Relaxed structures from a DFT study of an Al vacancy near the interface of Al2O3 on Al0.25Ga0.75N(0001)

They can include metastable forms and reference structures, such as a clean host or a free molecule. Learned potentials proposed many of the starting structures, and made any amorphous part.

A periodic cell (Al70Ga56H4N75O79, charge +1, net moment 2 μB), relaxed in r2SCAN:
284
Lattice="11.4785 0 0 -0.4415 11.47 0 -0.3357 -0.4538 23.5157" pbc="T T T"
N 3.51 0.887 0.035
N 5.596 3.178 0.029
N 8.741 2.395 0.149
N 2.538 4.001 0.13
N 10.97 4.797 0.138
N 7.866 5.489 0.07
N 0.823 10.098 0.071
N 0.37 1.689 0.203
N 4.734 6.29 0.203
N 6.946 8.592 0.207
N 6.553 0.165 0.33
N 1.755 7.087 0.289
N 10.066 7.846 0.312
N 3.976 9.332 0.292
N 9.138 10.934 0.308
Al 5.191 1.461 0.741
Ga 2.193 2.183 0.739
Ga 7.367 3.719 0.697
Ga 10.489 3.009 0.765
Ga 4.333 4.468 0.768
Ga 1.239 5.264 0.824
Ga 9.589 6.012 0.82
Ga 6.558 6.761 0.793
Ga 2.583 10.625 0.781
Ga 10.973 11.346 0.811
Al 8.303 0.718 0.882
Al 3.506 7.574 0.861
Ga 0.371 8.36 0.858
Ga 8.698 9.101 0.895
Al 5.691 9.839 0.888
N 5.171 1.41 2.677
N 2.15 2.185 2.71
N 10.512 2.986 2.715
N 7.396 3.74 2.691
N 4.314 4.505 2.726
N 6.523 6.81 2.744
N 3.398 7.574 2.749
N 2.551 10.683 2.739
N 8.246 0.696 2.759
N 1.238 5.324 2.772
N 9.609 6.035 2.773
N 0.392 8.325 2.8
N 8.734 9.109 2.815
N 5.666 9.907 2.771
N 10.947 11.388 2.755
Al 6.507 0.207 3.342
Al 3.441 0.951 3.345
Ga 5.634 3.211 3.327
Ga 0.361 1.714 3.364
Ga 8.73 2.489 3.36
Ga 2.546 3.994 3.35
Ga 10.945 4.766 3.386
Ga 7.829 5.518 3.368
Ga 4.752 6.297 3.361
Al 1.677 7.066 3.386
Ga 10.071 7.827 3.398
Ga 6.963 8.59 3.409
Ga 3.869 9.382 3.365
Ga 0.802 10.133 3.406
Ga 9.164 10.909 3.403
N 6.517 0.218 5.236
N 3.389 0.926 5.258
N 0.292 1.747 5.323
N 8.764 2.505 5.318
N 5.625 3.243 5.281
N 2.526 4.01 5.301
N 10.906 4.738 5.346
N 7.791 5.575 5.323
N 4.779 6.345 5.32
N 1.64 7.072 5.286
N 3.826 9.424 5.327
N 10.025 7.87 5.355
N 6.989 8.584 5.361
N 0.802 10.155 5.357
N 9.157 10.867 5.361
Ga 8.271 0.713 5.938
Ga 5.16 1.456 5.907
Ga 2.083 2.223 5.949
Al 10.482 2.991 5.944
Ga 7.392 3.762 5.92
Ga 4.303 4.535 5.897
Ga 1.2 5.287 5.949
Ga 9.584 6.057 5.928
Al 6.51 6.838 5.925
Ga 3.406 7.605 5.911
Al 8.724 9.117 5.949
Ga 5.646 9.908 5.888
Al 2.518 10.675 5.933
Ga 11.369 -0.052 5.974
Ga 0.331 8.363 5.966
N 5.139 1.471 7.845
N 4.241 4.54 7.837
N 6.492 6.856 7.823
N 5.604 9.932 7.828
N 2.507 10.649 7.845
N 8.267 0.749 7.906
N 2.021 2.274 7.91
N 10.458 2.952 7.854
N 7.401 3.741 7.87
N 1.209 5.279 7.924
N 9.575 6.058 7.876
N 3.388 7.673 7.872
N 0.316 8.372 7.941
N 8.735 9.143 7.856
N -0.091 -0.012 7.952
Al 3.862 9.446 8.323
Ga 5.59 3.26 8.444
Ga 4.702 6.351 8.424
Ga 6.476 0.244 8.516
Al 0.299 1.746 8.512
Al 8.71 2.503 8.464
Al 2.533 4.016 8.463
Ga 10.865 4.762 8.493
Ga 7.794 5.556 8.474
Ga 1.644 7.095 8.525
Ga 10.021 7.828 8.53
Ga 6.941 8.666 8.455
Ga 9.162 10.93 8.53
Ga 3.371 0.965 8.574
Ga 0.767 10.153 8.573
N 4.088 9.616 10.179
N 8.723 2.545 10.35
N 4.675 6.332 10.345
N 5.569 3.306 10.373
N 2.581 4.077 10.361
N 7.736 5.58 10.427
N 6.946 8.745 10.407
N 6.465 0.293 10.503
N 3.349 1.054 10.451
N 0.243 1.758 10.46
N 10.788 4.733 10.476
N 1.547 7.028 10.508
N 9.99 7.77 10.489
N 9.148 10.947 10.513
O 0.433 10.043 10.559
Ga 1.131 5.202 10.878
Ga 6.416 6.907 10.929
Ga 5.035 1.551 11.034
Ga 2.068 2.283 10.97
Al 10.395 2.986 11.034
Ga 7.327 3.764 10.952
Al 4.332 4.575 10.962
Ga 8.742 9.145 11.041
N 3.15 9.271 10.979
Ga 8.24 0.795 11.064
Al 5.71 10.015 11.05
Ga -0.169 0.016 11.201
Ga 9.456 6.024 11.176
Ga 3.303 7.36 11.211
Ga 0.238 8.246 11.195
H 8.345 0.824 12.599
O 4.726 4.739 12.674
O 1.102 5.045 12.72
O 6.486 7.321 12.706
O 7.262 3.38 12.788
O 5.299 9.86 12.764
O 1.798 2.441 12.877
O 10.37 2.981 12.868
O 9.058 8.93 12.894
O 4.662 2.019 12.96
O 8.944 6.126 13.039
O 3.764 7.267 12.962
O 0.2 7.935 13.139
O 3.057 -0.219 13.413
O -0.067 -0.044 13.418
Al 8.025 7.612 13.511
Al 0.529 3.571 13.592
Al 3.094 1.605 13.727
Al 8.703 2.842 13.721
Al 5.578 3.431 13.678
Al 0.837 6.382 13.839
Al 5.202 8.133 13.757
Al 4.222 10.665 13.9
Al 3.981 5.739 14.027
Al 10.423 8.907 14.206
Al 1.064 11.108 14.288
O 8.598 1.247 14.623
O -0.417 5.429 14.647
Al 10.138 0.344 14.811
Al 9.279 5.686 14.822
O 2.331 6.123 14.773
O 6.951 8.454 14.767
O 4.303 4.087 14.915
O 4.24 9.264 14.928
O 5.224 0.497 14.996
O 9.007 3.916 15.039
O 5.087 6.736 14.999
O 6.611 2.857 15.128
O 9.6 7.552 15.109
O 2.084 1.066 15.245
O 0.612 9.675 15.185
O 9.401 10.133 15.162
O 0.893 3.43 15.304
Al 6.946 1.08 15.439
O 7.517 5.787 15.557
Al 7.934 9.461 15.862
Al 6.494 7.157 16.064
O 10.823 1.227 16.192
Al 7.511 4.054 16.206
O 7.016 10.881 16.249
Al -0.107 4.736 16.312
Al 0.989 2.005 16.45
Al 2.307 6.347 16.52
Al 4.426 3.998 16.648
Al 4.033 9.008 16.634
Al 4.666 0.81 16.686
O 2.484 8.113 16.747
Al 0.97 9.111 16.848
O 9.7 5.623 16.921
O 0.698 6.106 17.006
O 7.953 8.13 17.038
O 3.865 2.342 17.122
Al 9.62 7.417 17.07
O 6.282 1.35 17.168
O 6.019 4.423 17.338
O 5.306 7.918 17.272
O 10.802 8.766 17.322
O 3.292 5.169 17.392
O 4.004 10.656 17.382
O -0.075 3.33 17.463
Al 9.899 2.182 17.597
O 8.61 3.445 17.582
Al 7.294 0.149 17.861
O 1.64 1.353 18.064
O 8.842 0.816 18.154
O 1.62 9.809 18.381
Al 9.107 4.928 18.54
Al 3.289 2.252 18.861
O 9.796 7.225 18.944
Al 5.096 7.562 18.995
Al 10.317 9.143 19.041
Al 1.583 -0.094 19.133
O 6.008 10.693 19.105
O 2.122 3.606 19.233
Al 5.924 4.526 19.159
O -0.563 10.88 19.175
O 10.601 1.994 19.311
Al 0.302 3.32 19.308
Al 2.951 5.226 19.296
O 3.791 8.739 19.295
O 8.732 9.982 19.256
Al 4.18 10.566 19.312
O 10.695 4.804 19.434
O 4.686 5.908 19.388
O 1.738 6.574 19.395
Al 9.915 0.343 19.5
O 3.507 0.528 19.489
O 4.794 3.177 19.557
O 7.617 5.005 19.574
Al 1.998 8.371 19.578
Al -0.145 6.549 19.675
O 6.541 7.965 19.831
Al 7.168 9.544 19.751
O 0.204 8.434 20.007
O 1.641 -0.345 21.025
O 9.284 0.529 21.205
O 6.743 1.993 21.19
O 0.541 3.46 21.212
O 3.057 5.022 21.206
O 4.052 10.532 21.237
O 3.411 2.195 21.44
Al 5.244 2.831 21.447
O 5.836 4.668 21.393
O 10.842 6.241 21.439
O 2.111 8.6 21.391
O 8.983 3.737 21.48
Al 7.642 5.022 21.537
O 7.259 9.653 21.515
Al 3.222 0.374 21.587
O 8.047 6.816 21.609
O 4.856 7.557 21.619
O 10.049 9.19 21.611
Al 0.516 9.51 21.643
Al 8.352 2.026 21.776
Al 2.237 3.537 21.766
Al 10.629 4.436 21.753
Al 4.495 5.805 21.848
Al 6.658 7.97 21.79
Al 9.665 7.44 21.993
Al 3.722 8.922 21.955
Al 8.775 10.399 22.002
H 0.035 1.223 22.697
H 6.24 -0.319 22.82
H 1.39 6.651 22.784

A periodic cell (Al70Ga56H4N75O79, net moment 1 μB), relaxed in r2SCAN:
284
Lattice="11.4785 0 0 -0.4415 11.47 0 -0.3357 -0.4538 23.5157" pbc="T T T"
N 3.505 0.901 0.014
N 5.597 3.192 0.051
N 2.545 4.011 0.12
N 10.963 4.81 0.102
N 7.867 5.508 0.089
N 0.812 10.107 0.062
N 0.366 1.693 0.193
N 8.74 2.405 0.166
N 4.729 6.306 0.202
N 6.932 8.605 0.198
N 6.546 0.173 0.322
N 1.746 7.093 0.277
N 10.05 7.862 0.343
N 3.955 9.344 0.262
N 9.121 10.938 0.326
Al 5.186 1.467 0.723
Ga 2.191 2.191 0.707
Ga 10.491 3.024 0.741
Ga 7.371 3.73 0.693
Ga 4.332 4.482 0.757
Ga 1.228 5.261 0.788
Ga 9.595 6.011 0.809
Ga 6.554 6.772 0.78
Al 3.497 7.582 0.835
Ga 0.367 8.365 0.844
Ga 2.572 10.637 0.751
Ga 10.962 11.35 0.799
Al 8.292 0.727 0.883
Ga 8.675 9.108 0.9
Al 5.673 9.845 0.861
N 5.175 1.392 2.671
N 2.15 2.167 2.691
N 10.516 2.966 2.703
N 7.403 3.723 2.693
N 4.317 4.488 2.721
N 1.237 5.298 2.748
N 6.526 6.796 2.739
N 3.397 7.556 2.727
N 2.55 10.668 2.719
N 8.238 0.678 2.765
N 9.616 6.01 2.767
N 0.393 8.306 2.791
N 8.721 9.091 2.821
N 5.659 9.89 2.751
N 10.946 11.369 2.751
Al 6.501 0.178 3.337
Al 3.442 0.933 3.314
Ga 0.364 1.695 3.342
Ga 5.641 3.192 3.308
Ga 2.546 3.973 3.323
Ga 4.754 6.28 3.337
Ga 3.866 9.36 3.332
Ga 8.738 2.469 3.35
Ga 10.95 4.74 3.373
Ga 7.835 5.499 3.353
Al 1.678 7.036 3.353
Ga 10.065 7.802 3.371
Ga 6.949 8.576 3.402
Ga 0.807 10.111 3.384
Ga 9.16 10.888 3.391
N 6.511 0.157 5.244
N 3.402 0.891 5.232
N 1.649 7.009 5.249
N 0.306 1.701 5.312
N 8.777 2.451 5.316
N 5.644 3.201 5.271
N 2.536 3.961 5.282
N 10.914 4.68 5.338
N 7.805 5.527 5.311
N 4.789 6.299 5.296
N 10.019 7.819 5.328
N 3.826 9.371 5.292
N 0.822 10.107 5.34
N 6.975 8.547 5.359
N 9.161 10.819 5.352
Ga 11.379 -0.106 5.944
Ga 8.273 0.659 5.928
Ga 5.171 1.419 5.876
Ga 2.094 2.177 5.915
Al 10.494 2.933 5.947
Ga 7.415 3.716 5.911
Ga 4.313 4.492 5.867
Ga 1.207 5.232 5.931
Ga 9.597 6.004 5.918
Al 6.522 6.786 5.901
Ga 3.409 7.552 5.877
Ga 0.335 8.293 5.907
Al 8.72 9.062 5.927
Ga 5.616 9.845 5.91
Al 2.55 10.634 5.885
N 5.158 1.434 7.832
N 4.26 4.474 7.807
N 6.518 6.778 7.791
N 3.389 7.583 7.824
N 8.724 9.058 7.828
N 2.572 10.633 7.799
N -0.061 -0.104 7.916
N 8.258 0.66 7.898
N 2.052 2.205 7.907
N 10.485 2.854 7.865
N 7.442 3.668 7.867
N 1.225 5.185 7.904
N 9.605 5.977 7.866
N 0.332 8.266 7.857
N 5.535 9.837 7.875
Ga 5.629 3.227 8.42
Ga 4.732 6.283 8.383
Ga 6.928 8.585 8.444
Al 3.787 9.328 8.396
Ga 0.836 10.039 8.432
Ga 6.463 0.159 8.504
Ga 3.408 0.942 8.497
Al 0.33 1.642 8.518
Al 8.732 2.402 8.476
Al 2.561 3.958 8.451
Ga 10.888 4.677 8.508
Ga 7.826 5.492 8.473
Ga 1.652 6.998 8.503
Ga 10.04 7.76 8.502
Ga 9.178 10.837 8.492
N 5.594 3.254 10.342
N 2.644 3.961 10.348
N 4.723 6.276 10.292
N 3.558 9.327 10.316
N 8.755 2.386 10.37
N 7.784 5.5 10.422
N 6.835 8.692 10.379
N 1.118 9.872 10.398
N 9.242 10.819 10.436
N 6.322 0.177 10.466
N 0.365 1.593 10.461
N 10.839 4.618 10.483
N 1.638 6.913 10.472
N 10.04 7.735 10.451
N 2.47 10.206 10.802
Al 4.373 4.548 10.944
Ga 1.196 5.099 10.913
Ga 4.96 1.541 10.982
Ga 2.196 2.163 10.971
Ga 7.38 3.668 10.952
Ga 6.449 6.822 10.952
Ga 8.688 9.064 11.011
Al 5.435 9.888 10.977
Ga 8.228 0.613 11.074
Al 10.457 2.839 11.051
Ga 3.398 7.459 11.055
Ga -0.407 11.19 11.09
Ga 9.513 5.963 11.196
Ga 0.331 8.142 11.173
H 8.212 0.485 12.605
O 4.783 4.73 12.642
O 1.158 4.877 12.741
O 6.501 7.254 12.717
O 5.183 9.791 12.703
O 7.302 3.297 12.771
O 3.783 7.3 12.839
O 8.957 8.834 12.817
O -0.246 10.386 12.787
O 4.669 2.012 12.874
O 1.866 2.301 12.876
O 10.397 2.882 12.868
O 8.964 6.042 13.015
O 0.19 7.726 13.028
O 3.025 -0.24 13.458
Al 0.56 3.399 13.626
Al 8.034 7.529 13.567
Al 5.61 3.42 13.674
Al 5.204 8.137 13.721
Al 3.185 1.555 13.807
Al 8.737 2.828 13.768
Al 0.851 6.268 13.807
Al 4.209 10.636 13.901
Al 4.008 5.75 13.971
Al 10.44 8.973 13.954
Al 0.927 10.865 14.037
O 8.637 1.259 14.639
O -0.39 5.349 14.635
O 2.37 6.123 14.715
O 6.921 8.512 14.735
O 0.413 0.686 14.754
Al 9.33 5.68 14.825
O 5.336 0.463 14.87
O 4.334 4.115 14.892
O 4.233 9.242 14.917
O 5.075 6.758 14.962
O 9.587 7.587 14.987
O 9.432 10.181 15.049
O 6.631 2.896 15.123
O 9.005 3.927 15.062
O 0.652 9.485 15.093
Al 10.156 0.44 15.221
Al 6.946 1.087 15.441
O 0.835 3.296 15.363
O 2.839 1.266 15.513
O 7.516 5.852 15.466
Al 7.965 9.518 15.793
Al 6.485 7.211 16.033
Al 7.508 4.13 16.206
Al 0.996 1.707 16.27
Al -0.089 4.716 16.325
O 7.168 10.968 16.332
Al 4.409 0.934 16.488
Al 2.319 6.394 16.459
Al 4.419 4.085 16.642
Al 4.019 9.07 16.628
O 10.588 1.296 16.663
O 9.699 5.693 16.831
O 2.5 8.135 16.756
Al 0.952 9.081 16.785
O 0.7 6.167 16.904
Al 9.626 7.467 16.956
O 7.968 8.169 16.969
O 6.144 1.339 17.072
O 3.966 2.523 17.295
O 6.013 4.566 17.315
O 5.304 7.966 17.253
O 10.767 8.806 17.306
O 3.931 10.727 17.325
O 3.284 5.258 17.392
O -0.209 3.53 17.607
O 8.532 3.64 17.664
Al 9.798 2.376 17.821
Al 7.201 0.277 17.893
O 1.6 1.313 17.95
O 1.557 9.823 18.352
O 8.621 1.052 18.461
Al 9.117 5.173 18.563
Al 3.39 2.335 18.936
O 9.75 7.129 18.878
Al 5.076 7.606 18.972
Al 10.285 9.228 18.99
Al 1.537 -0.049 19.079
Al 5.946 4.595 19.134
O 5.938 10.733 19.09
O 8.696 10.02 19.236
Al 4.121 10.617 19.229
O -0.613 10.936 19.186
Al 0.307 3.378 19.327
O 2.148 3.626 19.275
Al 2.926 5.284 19.281
O 3.754 8.772 19.264
O 4.675 5.952 19.407
O 1.684 6.606 19.386
Al 9.877 0.42 19.54
O 3.456 0.58 19.502
O 10.608 2.059 19.452
Al 1.951 8.408 19.53
O 4.879 3.235 19.642
O 10.643 4.854 19.605
O 7.594 5.122 19.618
Al -0.177 6.603 19.719
Al 7.121 9.618 19.736
O 6.513 8.024 19.823
O 0.128 8.465 19.972
O 1.608 -0.318 21.009
O 0.557 3.51 21.237
O 3.038 5.084 21.21
O 4.015 10.554 21.205
O 9.296 0.549 21.267
O 6.734 1.977 21.257
O 3.425 2.232 21.436
O 2.064 8.622 21.352
Al 3.205 0.402 21.536
Al 5.271 2.873 21.471
O 8.945 3.769 21.504
O 5.837 4.713 21.468
Al 7.628 5.067 21.542
O 10.853 6.334 21.496
O 7.232 9.699 21.51
O 8.036 6.867 21.629
O 4.836 7.595 21.616
O 10.028 9.223 21.637
Al 0.483 9.546 21.619
Al 2.247 3.577 21.744
Al 10.609 4.486 21.668
Al 8.355 2.049 21.784
Al 4.49 5.842 21.836
Al 6.637 8.012 21.766
Al 3.683 8.95 21.911
Al 9.645 7.487 22.03
Al 8.751 10.421 22.015
H 0.024 1.221 22.686
H 6.241 -0.301 22.811
H 1.369 6.659 22.772

A periodic cell (Al70Ga56H4N75O79, net moment 1 μB), relaxed in r2SCAN:
284
Lattice="11.4785 0 0 -0.4415 11.47 0 -0.3357 -0.4538 23.5157" pbc="T T T"
N 3.501 0.899 0.009
N 5.593 3.191 0.042
N 2.543 4.009 0.12
N 10.959 4.812 0.1
N 7.863 5.507 0.08
N 0.81 10.106 0.055
N 0.363 1.697 0.185
N 8.735 2.409 0.157
N 4.729 6.303 0.193
N 6.928 8.605 0.191
N 6.54 0.174 0.312
N 1.746 7.091 0.273
N 10.048 7.863 0.34
N 3.954 9.341 0.255
N 9.117 10.94 0.318
Al 5.18 1.467 0.721
Ga 2.189 2.189 0.71
Ga 10.486 3.026 0.738
Ga 7.365 3.731 0.69
Ga 2.573 10.636 0.746
Ga 4.33 4.48 0.756
Ga 1.226 5.258 0.786
Ga 9.59 6.011 0.805
Ga 6.55 6.771 0.776
Al 3.499 7.58 0.829
Ga 0.367 8.364 0.839
Ga 10.96 11.354 0.788
Al 8.285 0.732 0.871
Ga 8.671 9.11 0.891
Al 5.669 9.846 0.855
N 8.23 0.689 2.748
N 5.164 1.394 2.664
N 2.148 2.164 2.689
N 10.511 2.974 2.697
N 7.395 3.728 2.688
N 4.313 4.487 2.718
N 1.234 5.292 2.74
N 6.524 6.794 2.732
N 3.403 7.555 2.717
N 5.654 9.892 2.74
N 2.55 10.667 2.707
N 10.941 11.376 2.732
N 9.612 6.011 2.76
N 0.395 8.304 2.784
N 8.716 9.096 2.807
Al 6.495 0.184 3.324
Al 3.436 0.927 3.323
Ga 0.359 1.701 3.336
Ga 8.732 2.477 3.343
Ga 5.634 3.19 3.31
Ga 2.543 3.969 3.326
Ga 4.754 6.276 3.337
Al 1.687 7.029 3.334
Ga 3.861 9.361 3.331
Ga 10.947 4.746 3.373
Ga 7.834 5.501 3.353
Ga 10.06 7.806 3.353
Ga 6.943 8.576 3.386
Ga 0.804 10.121 3.366
Ga 9.153 10.899 3.366
N 6.505 0.165 5.221
N 3.389 0.873 5.241
N 1.671 6.993 5.22
N 0.293 1.715 5.296
N 8.77 2.47 5.307
N 5.636 3.196 5.269
N 2.531 3.953 5.282
N 10.913 4.698 5.344
N 7.811 5.534 5.315
N 4.795 6.289 5.296
N 10.015 7.83 5.308
N 6.971 8.545 5.336
N 3.822 9.368 5.289
N 0.809 10.12 5.311
N 9.144 10.839 5.314
Ga 0.358 8.29 5.829
Ga 11.358 -0.092 5.915
Ga 8.259 0.676 5.907
Ga 5.158 1.409 5.886
Ga 2.083 2.167 5.93
Al 10.487 2.947 5.94
Ga 7.401 3.723 5.909
Ga 4.307 4.481 5.874
Ga 1.216 5.231 5.933
Ga 9.6 6.024 5.918
Al 6.523 6.79 5.897
Ga 3.42 7.548 5.874
Al 8.711 9.087 5.885
Ga 5.622 9.855 5.886
Al 2.53 10.611 5.91
N 0.384 8.233 7.738
N 5.131 1.404 7.825
N 4.25 4.454 7.815
N 6.53 6.781 7.792
N 3.419 7.562 7.821
N 8.719 9.109 7.776
N 5.569 9.848 7.834
N 2.52 10.549 7.834
N -0.111 -0.082 7.872
N 8.238 0.707 7.868
N 2.026 2.183 7.897
N 10.471 2.891 7.863
N 7.42 3.695 7.868
N 1.233 5.184 7.921
N 9.619 6.033 7.901
Ga 5.604 3.186 8.421
Ga 4.746 6.258 8.385
Ga 10.093 7.858 8.377
Ga 6.949 8.595 8.416
Al 3.836 9.317 8.401
Ga 0.734 10.008 8.403
Ga 6.46 0.166 8.495
Ga 3.37 0.87 8.544
Al 0.306 1.642 8.501
Al 8.714 2.437 8.46
Al 2.552 3.916 8.461
Ga 10.896 4.703 8.497
Ga 7.838 5.508 8.464
Ga 1.677 7.006 8.48
Ga 9.132 10.891 8.482
N 10.388 8.432 10.22
N 0.086 9.603 10.221
N 4.786 6.201 10.295
N 4.048 9.115 10.251
N 3.361 0.913 10.435
N 8.73 2.464 10.352
N 5.585 3.209 10.351
N 2.62 3.924 10.365
N 7.823 5.509 10.434
N 6.966 8.646 10.364
N 9.052 10.965 10.445
N 6.398 0.164 10.466
N 0.261 1.572 10.457
N 10.868 4.625 10.506
N 1.72 6.931 10.482
Ga 7.326 3.655 10.944
Ga 1.25 5.112 10.931
Ga 5.041 1.461 11.04
Ga 2.065 2.128 11.011
Al 10.432 2.806 11.048
Al 4.361 4.489 10.954
Ga 6.486 6.825 10.951
Ga 8.723 9.174 10.986
Al 5.603 9.864 10.995
Ga 8.163 0.713 11.085
Ga 3.519 7.45 11.05
Ga 10.85 11.198 11.103
Ga 0.489 8.098 11.312
Ga 9.452 5.57 11.38
H 8.175 0.729 12.625
O 4.764 4.716 12.649
O 6.543 7.245 12.722
O 5.275 9.802 12.725
O 7.296 3.362 12.784
O 1.143 4.882 12.755
O 9.03 8.769 12.762
O -0.255 10.409 12.809
O 4.683 2.017 12.912
O 1.822 2.296 12.915
O 10.363 2.914 12.869
O 3.822 7.297 12.851
O 8.975 5.992 13.075
O 0.211 7.704 13.092
O 2.596 11.199 13.418
Al 8.07 7.533 13.578
Al 0.539 3.403 13.651
Al 5.6 3.42 13.691
Al 5.24 8.139 13.726
Al 3.182 1.535 13.778
Al 8.698 2.814 13.793
Al 0.866 6.238 13.863
Al 4.234 10.628 13.883
Al 4.033 5.755 13.977
Al 10.456 8.994 13.97
Al 0.935 10.885 14.038
O 8.641 1.248 14.678
O -0.393 5.314 14.652
O 2.397 6.116 14.728
O 6.951 8.506 14.737
O 0.407 0.688 14.77
O 5.348 0.438 14.881
O 4.362 4.135 14.915
Al 9.331 5.657 14.91
O 4.245 9.236 14.908
O 5.104 6.762 14.966
O 9.584 7.577 14.983
O 9.422 10.176 15.043
O 6.647 2.876 15.121
O 9.003 3.904 15.093
O 0.651 9.497 15.095
Al 10.159 0.434 15.246
O 0.847 3.291 15.386
Al 6.947 1.069 15.455
O 2.839 1.225 15.49
O 7.523 5.834 15.508
Al 7.968 9.516 15.814
Al 6.498 7.207 16.046
Al 7.497 4.104 16.232
Al 1.007 1.694 16.275
Al -0.062 4.701 16.345
O 7.169 10.958 16.358
Al 4.409 0.919 16.479
Al 2.34 6.397 16.471
Al 4.03 9.071 16.62
O 10.599 1.284 16.689
Al 4.42 4.078 16.659
O 9.715 5.694 16.843
O 2.508 8.14 16.751
Al 0.959 9.084 16.786
O 0.711 6.176 16.881
Al 9.633 7.468 16.98
O 7.974 8.163 16.98
O 6.141 1.336 17.079
O 3.952 2.508 17.278
O 6.012 4.541 17.337
O 5.31 7.965 17.255
O 10.771 8.81 17.306
O 3.934 10.72 17.326
O 3.285 5.252 17.404
O -0.209 3.53 17.625
O 8.537 3.639 17.681
Al 9.803 2.375 17.833
Al 7.198 0.283 17.911
O 1.615 1.31 17.954
O 1.558 9.82 18.352
O 8.621 1.057 18.469
Al 9.115 5.168 18.576
Al 3.37 2.323 18.92
O 9.754 7.133 18.883
Al 5.076 7.603 18.975
Al 10.29 9.233 18.996
Al 1.542 -0.054 19.086
O 5.937 10.731 19.098
Al 5.94 4.589 19.157
O 8.697 10.021 19.228
Al 4.12 10.613 19.233
O -0.609 10.938 19.186
Al 0.305 3.38 19.344
O 2.141 3.622 19.273
Al 2.926 5.276 19.29
O 3.754 8.768 19.264
O 4.671 5.951 19.411
O 1.681 6.601 19.381
Al 9.879 0.419 19.543
O 3.455 0.573 19.503
O 10.612 2.057 19.463
Al 1.954 8.405 19.531
O 4.859 3.228 19.636
O 10.641 4.858 19.612
O 7.593 5.126 19.621
Al -0.176 6.605 19.73
Al 7.124 9.614 19.733
O 6.518 8.02 19.818
O 0.132 8.465 19.971
O 1.608 -0.323 21.008
O 6.731 1.979 21.242
O 0.556 3.515 21.242
O 3.035 5.08 21.209
O 4.014 10.551 21.204
O 9.291 0.548 21.264
O 2.065 8.617 21.35
O 3.418 2.227 21.438
O 5.835 4.707 21.448
Al 3.204 0.399 21.539
Al 5.262 2.865 21.468
O 8.945 3.769 21.499
Al 7.628 5.066 21.545
O 10.854 6.338 21.5
O 7.233 9.696 21.505
O 8.037 6.866 21.626
O 4.837 7.592 21.607
O 10.026 9.223 21.627
Al 0.484 9.543 21.62
Al 10.606 4.489 21.675
Al 8.35 2.051 21.778
Al 2.247 3.573 21.75
Al 4.489 5.839 21.83
Al 6.637 8.01 21.764
Al 3.684 8.947 21.908
Al 9.643 7.489 22.03
Al 8.749 10.42 22.012
H 0.024 1.232 22.678
H 6.231 -0.299 22.801
H 1.369 6.655 22.768
